We ran HSE06 hybrid DFT on Zr3S (P1) and found that its mean density of states in a window of roughly ±0.4 eV centred on EF is 0.586 states/eV per atom.
We ran r2SCAN meta-GGA on a neutral Ni vacancy (next to 3 Ga, 4 Ni, 3 Sc and 1 Ti) in ScTiNi4Ga2 (P-6m2) (32-atom cell) and found that its average outward movement of the atoms coordinating the defect site is 0.005 Å and its largest displacement of a host atom is 0.162 Å.